First-principles data

orthorhombic Al4CS2O2 [Cmc21] | r2SCAN+rVV10 | harmonic average of the effective mass of holes over crystal directions 0.681 mₑ
Al2CS [P-4m2] | r2SCAN meta-GGA | a-axis lattice constant 3.440 angstrom | length of lattice vector c 5.124 angstrom | calculated density 2.684 g/cm^3 | average nearest-neighbor distance ⟨dNN⟩ 2.066 angstrom | minimum distance from C to its nearest neighbors 1.973 angstrom | distance from C to its farthest first-shell neighbor 1.973 angstrom
KCsO [P4/nmm] | DFT-LDA (remark: doubtful: the cell is unstable against strain in DFT) | elastic constant C11 33.92 GPa | elastic constant C12 19.24 GPa | elastic constant C13 19.22 GPa | elastic constant C33 47.04 GPa | elastic constant C44 -341.6 GPa
tetragonal Rb2CaF4 [I4/mmm] | r2SCAN+D3(BJ) | conduction-band effective mass 0.53 mₑ